First-principles data

In6TeS5, sheet | PBEsol | nearest-neighbor distance averaged over all atoms 2.543 Å | separation of the outermost nuclei along the surface normal 5.502 Å | a 6.752 Å | mean interatomic distance between tellurium and its 3 nearest neighbouring atoms 2.795 Å | mean interatomic distance between sulfur and its 3 nearest neighbouring atoms 2.521 Å
β-tin-type InSb (No. 119), (100) surface plane, d_slab = 8.7 Å | PBEsol | nearest-neighbor distance averaged over all atoms 2.975 Å | vertical distance between the film's topmost and bottommost nuclei 5.916 Å | smallest interatomic separation 2.951 Å
rutile VO2, (001) surface plane, d_slab = 7.0 Å | PBEsol | nearest-neighbor distance averaged over all atoms 1.820 Å | vertical distance between the film's topmost and bottommost nuclei 5.593 Å | smallest interatomic separation 1.758 Å
CuSe (P4/nmm), sheet, 2 layers | PBE+D3(BJ) | nearest-neighbor distance averaged over all atoms 2.429 Å | separation of the outermost nuclei along the surface normal 8.547 Å | average interlayer spacing 5.357 Å
InGaAl2P4 (No. 8), (010) surface plane, d_slab = 9.8 Å | PBEsol | nearest-neighbor distance averaged over all atoms 2.364 Å | vertical distance between the film's topmost and bottommost nuclei 8.538 Å | smallest interatomic separation 2.320 Å
HfSn2S3Se3, nanosheet | PBEsol | nearest-neighbor distance averaged over all atoms 2.597 Å | separation of the outermost nuclei along the surface normal 3.172 Å | a 3.702 Å | b-axis length 19.37 Å | mean interatomic distance between tin and its 6 nearest neighbouring atoms 2.657 Å | mean interatomic distance between hafnium and its 6 nearest neighbouring atoms 2.579 Å
orthorhombic tridymite (SiO2) (No. 20), (110) surface plane, d_slab = 13.2 Å | PBE | nearest-neighbor distance averaged over all atoms 1.593 Å | vertical distance between the film's topmost and bottommost nuclei 12.10 Å | smallest interatomic separation 1.539 Å
ordered Ga0.5Al0.5P (No. 156), (11-20) surface plane, d_slab = 9.7 Å | PBE | nearest-neighbor distance averaged over all atoms 2.351 Å | vertical distance between the film's topmost and bottommost nuclei 8.106 Å | smallest interatomic separation 2.309 Å
PbF4 (No. 139), nanosheet, 1 monolayer | r2SCAN+D3(BJ) | nearest-neighbor distance averaged over all atoms 2.043 Å | separation of the outermost nuclei along the surface normal 3.924 Å | a 4.326 Å
FeW3 (No. 225), (110) surface plane, d_slab = 4.4 Å | PBEsol | nearest-neighbor distance averaged over all atoms 2.478 Å | vertical distance between the film's topmost and bottommost nuclei 2.243 Å | smallest interatomic separation 2.457 Å
I-Cu2WS4 (I-42m), sheet, 2 layers | r2SCAN+D3(BJ) | nearest-neighbor distance averaged over all atoms 2.251 Å | separation of the outermost nuclei along the surface normal 7.683 Å | average interlayer spacing 5.099 Å
BiSbSeTe2 (No. 160), nanosheet, 2-layer slab | PBE+D3(BJ) | nearest-neighbor distance averaged over all atoms 3.013 Å | separation of the outermost nuclei along the surface normal 17.05 Å | average interlayer spacing 9.899 Å
CSi2 (No. 74), (110) surface plane, d_slab = 5.1 Å | PBEsol | nearest-neighbor distance averaged over all atoms 1.818 Å | vertical distance between the film's topmost and bottommost nuclei 4.271 Å | smallest interatomic separation 1.552 Å
PtNiGe2 (No. 11), (010) surface plane, d_slab = 5.4 Å | PBEsol | nearest-neighbor distance averaged over all atoms 2.358 Å | vertical distance between the film's topmost and bottommost nuclei 3.583 Å | smallest interatomic separation 2.297 Å
Na2La2Sb2O (No. 44), (100) surface plane, d_slab = 7.0 Å | PBE | nearest-neighbor distance averaged over all atoms 2.677 Å | vertical distance between the film's topmost and bottommost nuclei 5.012 Å | smallest interatomic separation 2.216 Å
LiI (No. 186), (10-10) surface plane, d_slab = 4.0 Å | PBE | nearest-neighbor distance averaged over all atoms 2.689 Å | vertical distance between the film's topmost and bottommost nuclei 1.774 Å | smallest interatomic separation 2.689 Å
TiHfCN (No. 123), (110) surface plane, d_slab = 6.7 Å | PBE | nearest-neighbor distance averaged over all atoms 2.167 Å | vertical distance between the film's topmost and bottommost nuclei 4.501 Å | smallest interatomic separation 2.069 Å
CdSb4 (No. 14), (001) surface plane, d_slab = 9.1 Å | PBE | nearest-neighbor distance averaged over all atoms 2.864 Å | vertical distance between the film's topmost and bottommost nuclei 7.056 Å | smallest interatomic separation 2.826 Å
SrCuO2 (No. 63), (001) surface plane, d_slab = 6.0 Å | PBE | nearest-neighbor distance averaged over all atoms 2.042 Å | vertical distance between the film's topmost and bottommost nuclei 4.008 Å | smallest interatomic separation 1.852 Å
L10 AuAg, (110) surface plane, d_slab = 12.3 Å | PBE | nearest-neighbor distance averaged over all atoms 2.892 Å | vertical distance between the film's topmost and bottommost nuclei 10.36 Å | smallest interatomic separation 2.860 Å
SnPbSeTe (No. 129), (100) surface plane, d_slab = 4.4 Å | r2SCAN | nearest-neighbor distance averaged over all atoms 2.894 Å | vertical distance between the film's topmost and bottommost nuclei 2.269 Å | smallest interatomic separation 2.838 Å
BaIn4, (100)-oriented film, thickness ~7 Å, Mg replacing the outermost In atoms | PBEsol | nearest-neighbor distance averaged over all atoms 3.047 Å | separation of the outermost nuclei along the surface normal 5.295 Å | shortest interatomic distance between a substituted site and the remainder of the film 2.850 Å
RuIr (R-3m), (11-20) surface, 5.4 Å film | PBEsol | nearest-neighbor distance averaged over all atoms 2.534 Å | vertical distance between the film's topmost and bottommost nuclei 3.682 Å | smallest interatomic separation 2.527 Å
Zn2SiO4 (No. 55), (010) surface plane, d_slab = 14.0 Å | r2SCAN | nearest-neighbor distance averaged over all atoms 1.834 Å | vertical distance between the film's topmost and bottommost nuclei 12.38 Å | smallest interatomic separation 1.741 Å
PbGePBr (No. 31), nanosheet, 2-layer slab | rev-vdW-DF2 | nearest-neighbor distance averaged over all atoms 2.648 Å | separation of the outermost nuclei along the surface normal 20.80 Å | average interlayer spacing 11.54 Å
ZrCuSiAs (No. 129), (100) surface plane, d_slab = 3.6 Å | r2SCAN | nearest-neighbor distance averaged over all atoms 2.471 Å | vertical distance between the film's topmost and bottommost nuclei 2.997 Å | smallest interatomic separation 2.385 Å
As2Sb2Br3Cl3I6, nanosheet | r2SCAN | nearest-neighbor distance averaged over all atoms 2.532 Å | separation of the outermost nuclei along the surface normal 3.546 Å | a 7.501 Å | b-axis length 12.99 Å | average Cl nearest-neighbor distance 2.223 Å | average Br nearest-neighbor distance 2.401 Å
aurostibite (AuSb2), (001) surface plane, d_slab = 10.0 Å | PBEsol | nearest-neighbor distance averaged over all atoms 2.706 Å | vertical distance between the film's topmost and bottommost nuclei 8.071 Å | smallest interatomic separation 2.685 Å
TiTaAlC (P-3m1), (11-20) surface, 7.7 Å film | PBE | nearest-neighbor distance averaged over all atoms 2.261 Å | vertical distance between the film's topmost and bottommost nuclei 6.177 Å | smallest interatomic separation 2.015 Å
pyrite-type RuS2 (No. 205), (001) surface plane, d_slab = 5.6 Å | r2SCAN | nearest-neighbor distance averaged over all atoms 2.205 Å | vertical distance between the film's topmost and bottommost nuclei 4.014 Å | smallest interatomic separation 2.182 Å
HfTi2V2N5 (No. 71), (001) surface plane, d_slab = 22.4 Å | PBEsol | nearest-neighbor distance averaged over all atoms 2.047 Å | vertical distance between the film's topmost and bottommost nuclei 21.04 Å | smallest interatomic separation 1.954 Å
ScSbSe2Te (No. 160), nanosheet, 2-layer slab | PBE+D3(BJ) | nearest-neighbor distance averaged over all atoms 2.803 Å | separation of the outermost nuclei along the surface normal 16.40 Å | average interlayer spacing 9.624 Å